First-principles data

Within r²SCAN, a Ti vacancy in a stack of orthorhombic Hf0.5Zr0.5O2 between TiN(111) electrodes with 5.6 more O per nm² (in the electrode's outer plane at interface 1, at a site bonded to 3 N + 3 O, 6.3×10¹³ per cm²) (remark: one site in one model) is found to have a minimum O–O separation across the vacancy of 3.02 Å.